Calculated properties

With r²SCAN, we obtain for Mg2Zr2Ag (I4/mmm, No. 139) a density of 5.330 g/cc, a mean nearest-neighbour (NN) spacing of 2.968 Å, a lattice parameter along the a axis of 3.136 Å, a cell parameter along the c axis of 21.48 Å and an avg. NN distance at the Mg site (12 neighbors) of 3.100 Å.
Calculations on Sn3SiS4Te4 (P1) with r²SCAN+D3(BJ) yield a density of 4.375 g/cc, a mean nearest-neighbour (NN) spacing of 2.424 Å, a lattice parameter along the a axis of 7.085 Å, a lattice parameter b of 7.557 Å, a cell parameter along the c axis of 8.048 Å and an average distance from Si to its 2 nearest neighbors of 2.141 Å.
With r²SCAN, we obtain for Cr5S4 (I4/m, No. 87) (remark: not the ground state; doubtful) a density of 4.040 g/cc, a mean nearest-neighbour (NN) spacing of 2.445 Å, a lattice parameter along the a axis of 9.390 Å, a cell parameter along the c axis of 3.619 Å and a mean distance between the Cr site and its first-shell neighbors of 2.628 Å.
Calculations on FeNi5 (P-62m) with r²SCAN yield a density of 9.017 g/cc, a mean nearest-neighbour (NN) spacing of 2.463 Å, a lattice parameter along the a axis of 4.297 Å, a cell parameter along the c axis of 4.022 Å and an avg. NN distance at the Fe site (12 neighbors) of 2.483 Å.
Calculations on W2RhCuAl8 (P312, No. 149) with r²SCAN yield a density of 7.081 g/cc, a mean nearest-neighbour (NN) spacing of 2.688 Å, a lattice parameter along the a axis of 4.839 Å, a cell parameter along the c axis of 8.673 Å and an avg. NN distance at the Rh site (12 neighbors) of 2.746 Å.
Calculations on ReMo3S4Se2Te2 (P3m1, No. 156) with rVV10 yield a density of 6.637 g/cc, a mean nearest-neighbour (NN) spacing of 2.551 Å, a lattice parameter along the a axis of 3.369 Å, a cell parameter along the c axis of 25.84 Å and an avg. NN distance at the Re site (6 neighbors) of 2.429 Å.
Calculations on RuCu2Al (F-43m, No. 216) with r²SCAN yield a density of 8.439 g/cc, a mean nearest-neighbour (NN) spacing of 2.536 Å, a lattice parameter along the a axis of 5.856 Å and an avg. NN distance at the Ru site (8 neighbors) of 2.536 Å.
Calculations on Rh2Cu3Al3 (P-62m, No. 189) with r²SCAN yield a density of 7.319 g/cc, a mean nearest-neighbour (NN) spacing of 2.494 Å, a lattice parameter along the a axis of 6.674 Å, a cell parameter along the c axis of 2.808 Å and an avg. NN distance at the Rh site (11 neighbors) of 2.605 Å.